Calculated properties

Y4InGe3 (space group No. 25) was studied in DFT-r2SCAN, where its EFG Vzz (In) equals -11.0 ×10²¹ V/m², its (Vxx − Vyy)/Vzz at the In site equals 0.76, its size of the In NMR quadrupolar coupling CQ equals 205 MHz and its highest In NQR frequency equals 32.6 MHz.

TaFeRuIr (space group No. 47) was studied in DFT-r2SCAN, where its density of electronic states at εF equals 0.59 per eV per atom.

CsTlGeI4 (space group I4mm) was studied in r2SCAN+rVV10, where its germanium 4s band centre (filled states only, valence band top at zero) equals -7.22 eV, its Ge 4p electron count per atom (filled states) equals 2.0, its I 5p electron count per atom (filled states) equals 5.3 and its iodine 5p band centre (filled states only, valence band top at zero) equals -2.25 eV.

ScIr5Al4 (space group No. 123) was studied in DFT-r2SCAN, where its compression modulus equals 228 GPa.

Within r2SCAN+rVV10 shifted to the HSE06 gap, C8H6BrNS (space group No. 19) is found to have a direct absorption edge (α = 1 μm⁻¹) of 2.99 eV, a calculated optical absorption onset relative to Eg of 0.00 eV, a direct absorption edge (α = 10 μm⁻¹) of 3.01 eV, a direct contribution to the absorption coefficient at 589 nm of 0.00 per μm and an ideal solar cell efficiency η (thickness L = 0.5 μm, direct absorption) of 4.6 %.

Within r2SCAN+rVV10, Bi3Te4 (space group No. 166) is found to have a product of resistivity and electron mean free path along the least favourable axis of 39.9 ×10⁻¹⁶ Ω m².

Ba6As2PTe (space group No. 14) was studied in r2SCAN+rVV10, where its mean Bader atomic volume of barium equals 35.0 Å³, its mean Bader atomic volume of arsenic equals 54.6 Å³, its mean Bader atomic volume of phosphorus equals 43.1 Å³ and its mean Bader atomic volume of tellurium equals 55.0 Å³.

Within DFT-r2SCAN, Sc8CoNi2 (space group No. 12) is found to have an EFG Vzz (Co) of -3.08 ×10²¹ V/m², a (Vxx − Vyy)/Vzz at the Co site of 0.61, a size of the Co NMR quadrupolar coupling CQ of 31.2 MHz, a highest Co NQR frequency of 6.43 MHz, an EFG Vzz (Ni) of -2.81 ×10²¹ V/m² and a (Vxx − Vyy)/Vzz at the Ni site of 0.73.

K3Pr2SmSe6 (space group No. 12) was studied in r2SCAN+rVV10 shifted to the HSE06 gap, where its long-wavelength refractive index equals 2.29, its ε_inf equals 5.26, its refractive index at 589 nm equals 2.46, its birefringence in the long-wavelength limit equals 0.139, its Δn at 589 nm equals 0.195 and its Abbe number (νd) equals 9.5.

Within r2SCAN+rVV10, Zr3TeI7 (space group P3m1) is found to have a VB effective density of states at 300 K of 4.1e+20 cm⁻³, a splitting between the top valence band and the next same-spin band of 0.00 eV and an energy spacing ΔE between the α- and β-spin valence-band tops of 1.13 eV.

Within DFT-r2SCAN, LiCa2ReN4 (space group P21/m) is found to have an effective hole mass parallel to b of 0.72 m_0, a hole mass 5° off the ab-plane normal of 3.2 m_0 and an effective hole mass along a direction 5° from the a axis of 4.0 m_0.

BaSrSi (space group No. 62) was studied in r2SCAN shifted to the HSE06 gap, where its long-wavelength refractive index equals 3.85, its ε_inf equals 14.8, its refractive index at 589 nm equals 3.61, its birefringence in the long-wavelength limit equals 0.359, its Δn at 589 nm equals 0.911 and its direct absorption edge (α = 1 μm⁻¹) equals 0.37 eV.